Formula, Symmetry, Functional, Mean Nb-site bond distance (CN = 6) [Å]
Nb2CdCl6, C2/m, rVV10, 2.559
ZrNbSe₄, No. 10, rVV10, 2.656